First-principles data

* Ir3Cu2(10-11) surface (#166), 9.2 Å thick film: optB88-vdW near-Fermi-level density of states (DOS, window half-width ≈ 0.2 eV) 1.150 states/eV per atom
* ordered Zr1.25Ti0.75N (#25), neutral Ti antisite on the Zr site (Ti_Zr) (site 3 of 4), calculated in a cell of 36 atoms: HSE06 near-Fermi-level density of states (DOS, window half-width ≈ 0.4 eV) 0.391 states/eV per atom
* Ca3Mn2O7 (#36), substitutional H on the O site (H_O) (site 3 of 4), 1/28 substitution: r2SCAN (remark: not the ground state) substitution energy 2.66 eV
* SnSSe, substitutional Sb on the S site (Sb_S) in a sheet, 1/12 substitution: r2SCAN (remark: doubtful) IP 6.21 eV